Simulation summary

compound & symmetry & system & functional & remark & result \\
\hline
A15 IrNb$_3$ & - & - & r²SCAN+D3(BJ)-ATM+SOC & - & density of states within about 0.4 eV of the Fermi energy 0.682 states/eV per atom \\
C$_2$PSbTi$_4$ & P-6m2 & - & HSE12s & - & density of states within about 0.4 eV of the Fermi energy 0.394 states/eV per atom \\
In$_4$SSe$_3$ & - & isolated sheet & HSE03 & - & calculated largest energy gap near the Fermi level 2.198 eV; calculated energy gap between occupied and unoccupied states 2.198 eV \\
(010) BaCu$_2$Ga$_5$ surface & Immm & 17.7 Å thick layer & HSE12s & doubtful: it includes the strain energy of another functional's geometry & specific surface energy 0.92 J/m² \\